DFT results

With collision-limit rate theory on PBE0-D3(BJ)//ωB97X-D3(BJ), we obtain for the metathesis reaction TiHBr₃ + AlH₃ → TiH₂Br₂ + AlH₂Br in the gas phase (remark: not checked against measurements; no saddle was found, and the real rate may be far lower; the pair may be trapped as a complex) a log10 of an upper limit on the rate constant (cm³ molecule⁻¹ s⁻¹) at 100 °C in the high-pressure limit of -13.7, a log10 of an upper limit on the rate constant (cm³ molecule⁻¹ s⁻¹) at 200 °C in the high-pressure limit of -12.4, a log10 of an upper limit on the rate constant (cm³ molecule⁻¹ s⁻¹) at 300 °C in the high-pressure limit of -11.6 and a log10 of an upper limit on the rate constant (cm³ molecule⁻¹ s⁻¹) at 400 °C in the high-pressure limit of -11.0.
Calculations on the reaction O-H* + Si(OMe)4 + NH3 → O-Si(OMe)3* + MeOH + NH3 (first ligand exchange) on α-cristobalite SiO₂(101) slab with 4.9 single Si–OH groups per square nanometer of surface (simulation cell of area 1.63 nm²) with rev-vdW-DF2//r2SCAN+rVV10 (remark: not checked against measurements) yield an energy of co-adsorbing both molecules before reaction, negative if bound of -1.66 eV, a ΔE_rxn (separated reactants → separated products) of -0.52 eV, a reaction energy ΔE at the best site sampled, with reactants and products at infinite separation of -0.80 eV, a reaction energy from isolated reactants to adsorbed products (before desorption) of -1.64 eV and a desorption energy for both volatile products of 1.12 eV.
Calculations on a recoiling N atom in BN (F-43m) (bonded to 4 B, 184-atom cell at 0 K, kicked about 3° off [-1-1-1], 3° from pointing at a bonded neighbour, on a line that passes 0.1 Å from the B atom 1.6 Å ahead, one trajectory after a recoil of 97.2 eV) with PBEsol on r2SCAN geometries (remark: not checked against measurements) yield a highest potential energy of any trajectory frame, referenced to the ideal crystal of 64.51 eV.
Calculations on the lanthanum–tantalum complex (La_Hf–Ta_Hf) in ordered Hf₀.₅Zr₀.₅O₂ (Pc, #7) (polar orthorhombic phase, Hf and Zr in alternate (001) planes, charge +1, spin 1/2, about C1 symmetry, nucleus: Zr with 7 O at 2.01 to 2.33 Å, 2.1 Å from the atom with the most spin) with DD-PBE0 on HSE06 geometries (remark: a lower, rearranged state exists; the isotropic part is numerically unsure by about 3 MHz; the isotropic part lacks core polarization) yield a ⁹¹Zr isotropic hyperfine coupling constant of 13.9 MHz.
Calculations on the nitrogen–nitrogen complex (N_C–Nᵢ) in 4H-silicon carbide (P6₃mc, #186) (quasi-cubic (k) C site, total magnetic moment 1 μB for q = +1 and 0 μB for q = 0, metastable configuration for q = 0) with r²SCAN (remark: it has rearranged away from the named sites) yield a ΔQ in the one-dimensional configuration coordinate diagram (+1/0) of 2.48 amu^½ Å and a largest single-atom relaxation between charge states +1 and 0 of 0.35 Å.
With harmonic transition-state theory on optB88-vdW//rev-vdW-DF2, we obtain for the reaction HfNCl3* → HfCl3* + N* on Hf/N-terminated HfN(100) (remark: the same calculation in rev-vdW-DF2 missed its lab check on barriers; the saddle has no imaginary mode on a rigid slab; the barrier may be too low, as DFT didn't follow the whole path) a log10 of the forward rate coefficient in s⁻¹ at 200 °C of -27.3, a log10 of the forward rate coefficient in s⁻¹ at 300 °C of -20.3, a log10 of the forward rate coefficient in s⁻¹ at 400 °C of -15.4 and a log₁₀(k_−1/s⁻¹), reverse step, per site with θ = 1 for each reacting adsorbate, T = 300 °C of 4.2.
Calculations on layered hexagonal AlN, held flat, with Si substituted on 6.25% of cation sites and 2.08% of cation sites left vacant for charge compensation (in-plane lattice fixed to that of wurtzite (0001) at +2% biaxial strain, one Al₄₄Si₃N₄₈ special quasirandom structure) with PBEsol (remark: not checked against measurements) yield a lattice parameter a of 3.166 Å and a c-axis length of 4.309 Å.
Calculations on the reaction Al(CH3)2Cl* → Al(CH3)Cl* + CH3* on Al/Ni-terminated NiAl(110) precovered with 7.5 Cl per nm² (0.94 nm² cell) with r2SCAN+rVV10//rev-vdW-DF2 (remark: the same calculation in rev-vdW-DF2 missed its lab check on clean surfaces' barriers; the layer rearranges into a higher form than its reference, and a lower one may exist; an adsorbed state may be short-lived; only an estimate, as no saddle converged) yield a forward activation barrier from the adsorbed reactant of 0.69 eV.
With PBEsol, we obtain for Al diffusion along the coincidence interface of Cu(001) with TiN(001) (13:9 supercell match, relative rotation 33.7°, with the strain (1.5% and 1.5%) applied to TiN) (remark: the same calculation in r2SCAN missed its lab check; an idealized interface) an energy penalty for substitutional occupancy by Al relative to its most stable state there of 0.00 eV, an energy of substitutional Al paired with an Cu-site vacancy, relative to the lowest-energy Al state there of 0.29 eV and an energy of interstitial or interstitialcy Al above the most favourable Al configuration there of 0.45 eV.
Calculations on V_C near the SiO₂/4H-SiC(1-100) interface (at a depth of 1.2 Å in the 4H-SiC from interface 2, site bound to 4 Si) with TASK (remark: one site in one model; a metastable level in HSE06; the carrier is trapped on other atoms nearby; involves a charge that breaks a bond of the interface's own; the same calculation in HSE06 missed its lab check) yield a defect level (-1/-2) above EV of 4H-SiC of 2.10 eV.
With r2SCAN molecular dynamics, we obtain for one impact of a neutral 50 eV Ar atom on uncovered TiN(100) substrate (incident at 55° from the normal, on a line that passes 1.89 Å from N at the top and 1.72 Å from Ti 0.2 Å below the top, slab at 0 K, depths below the host's highest atom, negative above it) (remark: one trajectory, not a mean) a potential energy change at 26.1 fs of 3.13 eV, a potential energy change at 30.5 fs of 5.30 eV, a potential energy change at 43 fs of 15.45 eV, a potential energy change at 60.7 fs of 17.58 eV, a potential energy change at 86.8 fs of 15.55 eV and a potential energy change at 106.1 fs of 12.27 eV.
With rev-vdW-DF2//r2SCAN+rVV10, we obtain for a neutral Se atom on Ge's site in adsorbate-free Ge(001)-(2×1) (surface supercell of 1.28 nm²) (remark: r2SCAN+rVV10 missed its lab check; may include the trapping of the dopant's carrier) a segregation energy to the first (top) atomic layer from the 9th (negative = energetically favored) of -2.50 eV, an energy change on moving the atom from the ninth to the second layer of -1.05 eV, a segregation energy from the ninth to the third atomic layer (between the dimer rows), negative if favourable of -0.40 eV, a segregation energy from the ninth to the third atomic layer (under a dimer row), negative if favourable of -0.92 eV, a ΔE_seg (L9 → L4, trough site between dimer rows), <0 favourable of -0.36 eV and an E_seg, 9th → 6th layer (negative if favorable) of -0.17 eV.
With r2SCAN+rVV10, we obtain for a bilayer of ZrSSe (S-Zr-Se from the bottom) in AbC CbA stacking (stacking listed bottom to top, anions in uppercase) (remark: not checked against measurements) a ΔE vs. AbC AcB stacking of 63.57 meV per unit cell, an interlayer distance between facing atomic planes of 3.630 Å and an electrostatic potential offset between vacuum plateaus (top minus bottom) of -159.4 mV.
With r²SCAN, we obtain for magnesium at the Σ9 (221)[1-10] symmetric tilt grain boundary in fcc rhodium (one segregated atom for every 0.87 nm² of boundary) (remark: not checked against measurements; the host has moments that may be an artifact) an E(solute at its most stable site on either fracture surface) − E(solute on a substitutional site in bulk Rh) of -0.98 eV.
With RPBE//r2SCAN+rVV10, we obtain for the etch step (*Ge)SiBr3 + HBr(g) → *GeH + SiBr4(g) (HBr breaking the last Si-Ge back bond) on Ge(111) with a monolayer of H (one on each outermost Ge atom) (in-plane cell area of 1.25 nm²) (remark: not checked against measurements) an energy of adsorption before reaction (negative = favourable) of 0.09 eV and a ΔE (separated reactants → separated products) of -0.78 eV.
Calculations on the third intermediate in the aqueous cleavage of the Si-N bond of SiF2-NH in the ring SiF2NH(SiH2NH)3 (a cluster model of silicon nitride) by OH⁻ (3 further explicit waters, etchant at 1 mol/L, associative path; at this point: adduct) with B3LYP-D4/C-PCM yield a r(Si–N_leaving) of 1.847 Å, a Si–O distance to the incoming group of 1.663 Å and a ∠(new bond, bond to LG) of 113 degrees.
Calculations on zirconia (ZrO₂) (P2₁/c, #14) (monoclinic baddeleyite phase, a < b < c, β = 99°, sheared on the (110) plane in the [001] direction, other stresses relaxed to zero) with RPBE yield a true (Cauchy) shear stress when sheared by 12.2% of 5.05 GPa and a true (Cauchy) shear stress when sheared by 14% of 4.20 GPa.
With ωB97X-D3(BJ), we obtain for gaseous As(SMe)3 (name: tris(methanethiolato)arsine) a minimum As–S distance between central atom and ligand of 2.216 Å, a longest As(center)–S(ligand) distance of 2.223 Å, a smallest S–As–S bond angle of 92 degrees and a largest S–As–S bond angle of 102 degrees.
With r²SCAN, we obtain for the recoil ejection of Al from the surface of F-bearing amorphous Al₂O₃, rearranged (surface-normal outward recoil, Al with 3 Al-O / 1 Al-F bonds to the surface, 2.74 Å below the topmost atom, lateral cell 1.11 nm², 0 K) (remark: not checked against measurements; a learned potential made the glass) a frozen-geometry removal energy E_rem of neutral Al of 17.13 eV.
Calculations on the carbon–yttrium complex (C_O–Y_Hf) in hafnium oxide (HfO₂) (Pca2₁, #29) (charge +1, at a 3-fold site of O, C1 symmetry, local vibrational mode: the only one) with r²SCAN (remark: its lab check passed, but had no case like this) yield a harmonic wavenumber ν̃ of 941 cm-1 and a harmonic vibrational wavenumber after ¹²C → ¹³C isotopic substitution of the defect's C of 911 cm-1.
With r2SCAN+rVV10 on rescaled rev-vdW-DF2 geometries, we obtain for a layer of atomic H on the Sc-terminated ScSi(010) surface (axes c < a < b, 10.3 H atoms/nm²) (remark: the same calculation in rev-vdW-DF2 missed its lab check on pure metals) a Ē_ads per H atom (½ H₂(g) reference, negative = exothermic) of -0.16 eV.
Calculations on a Zn atom (bonded to 4 O; 2.49 Å from the defect) at interstitial H (charge -1; as a hydroxyl; nearest metals Ga at 2.4 Å, Zn at 2.5 Å, Ga at 2.7 Å, Zn at 2.8 Å and Ga at 2.9 Å) in a-GaZnO (Ga:Zn = 2:1) with HSE06 on r2SCAN geometries (remark: such values missed their lab check; a learned potential made the glass; metals trap two of the electrons; includes a lasting rearrangement of the glass; the sign means little, as η is near 1) yield a C_Q (e²qQ/h) of ⁶⁷Zn of -32.7 MHz.
With r²SCAN, we obtain for the silicon–oxygen complex (Si_In–Oᵢ) in bixbyite indium oxide (charge +1, C1 symmetry, atom: the defect's Si, with 5 O as neighbours) a largest wavenumber from the one-atom partial Hessian (rest of the lattice frozen) of 595 cm-1, a single-atom vibrational frequency along the axis of intermediate stiffness with all other atoms frozen of 526 cm-1 and an Einstein wavenumber along the softest principal axis (all other atoms fixed) of 425 cm-1.
With HSE06, we obtain for bromine replacing oxygen in bixbyite scandium oxide (remark: a further charge may be stable; the carriers may be the host's own; a charge may not be stable; this method missed its lab check) a highest stable charge q of 5 e.
Calculations on a dangling bond of N3≡Si• type near the Si₃N₄ interface with both polar faces of Al₀.₂₅Ga₀.₇₅N (5.1 Å into the amorphous Si3N4 from interface 2, the N face, (000-1), of Al0.25Ga0.75N against Si3N4, total charge 0, reaction: among the atoms of Si-H + NH3, a step that breaks Si-H, Si-H and N-H and forms Si-H, Si-H and H-N) with r²SCAN (remark: one path at one site in one model; a more direct path may be much lower; not checked against measurements) yield an Ea,fwd of 1.86 eV and a reverse reaction barrier of 1.86 eV.
With BEEF-vdW + harmonic transition-state theory on rescaled rev-vdW-DF2 geometries and vibrations, we obtain for P migration toward the Si-terminated (011) face of IrSi from below (axes b < a < c, 1.3 P atoms/nm², from its most stable site 2.15 to 4.3 Å deep to that up to 2.15 Å deep) (remark: not checked against measurements; a whole plane shifted sideways, so it may depend on the slab's size; the saddle leads to a state with a displaced host atom) a log₁₀ rate constant (s⁻¹) at 200 °C of 4.1, a log₁₀ rate constant (s⁻¹) at 300 °C of 5.6 and a log₁₀ rate constant (s⁻¹) at 400 °C of 6.7.
Calculations on an O vacancy with added NH near the interface of amorphous SiO2 on amorphous InGaZnO4 (0.3 Å into the amorphous SiO2 from interface 1) with r²SCAN (remark: one site in one model; shallow levels aren't counted; the passivant doesn't stay bonded at the defect; includes a wider rearrangement of the stack) yield a stable charge state at the VBM of amorphous InGaZnO₄ of 3 e and an equilibrium charge state at EF = EC in a-InGaZnO₄ of 0.00 e.
Calculations on the gas-phase protolysis YCp3 + HCl → YCp2Cl + CpH with ωB97X-D3(BJ) yield a ΔS of reaction at 1 bar and 298 K of 69.0 J/(mol K) and a zero-point energy difference (products minus reactants) of 6.8 kJ mol⁻¹.
With PBEsol ΔSCF on r2SCAN geometries, we obtain for the carbon–titanium complex (C_N–Ti_Al) in aluminum nitride (AlN) (charge 0, atom: Ti with 1 C at 1.90 Å and 3 N at 1.96 Å, part of the defect) (remark: such values missed their lab check, which had only other elements) a Ti 2p core-level shift with respect to Ti_Al in the +1 charge state of -1.43 eV.
Calculations on solid Os(C14H20Si2) (C14H20Si2 has SMILES C[Si](C)(c1ccc[cH-]1)[Si](C)(C)[c-]1cccc1) (molecular crystal, space group P21/c, 4 formula units per primitive cell) with r2SCAN+rVV10//rev-vdW-DF2 (remark: the same calculation in rev-vdW-DF2 missed its lab check on differences between like compounds) yield an E_sub (no ZPE or thermal corrections) of 121.1 kJ mol⁻¹ and an enthalpy of sublimation at 298 K, estimated as the static sublimation energy minus 2RT of 116.2 kJ mol⁻¹.
Calculations on the equilibrium in water between reactants [Sb(OH)₆]⁻ + H₃PO₄ and products [Sb(H₂PO₄)(OH)₅]⁻ + H₂O (ligand, in any protonation state: phosphate) with ωB97M-V/SMD//B3LYP-D4 with 12 explicit outer waters (remark: not checked against measurements, and ωB97M-V/SMD's mean absolute error on binding constants is 2.5 log units) yield a log_10 K (25 °C) of 1.7 and a ΔrG° at 25 °C of -9.9 kJ mol⁻¹.
With DD-PBE0 on HSE06 geometries, we obtain for the sulfur–vacancy complex (S_O–V_Zn) in zinc oxide (ZnO) (charge +1, spin 1/2, about C1 symmetry, nucleus: S with 1 O at 1.63 Å and 2 Zn at 2.42 to 2.69 Å, part of the defect and with the most spin) (remark: the isotropic part lacks core polarization) a ³³S hfcc a_iso of 97.8 MHz and a dipolar part T of the ³³S hyperfine tensor (A∥ = A_iso + 2T) of 50.9 MHz.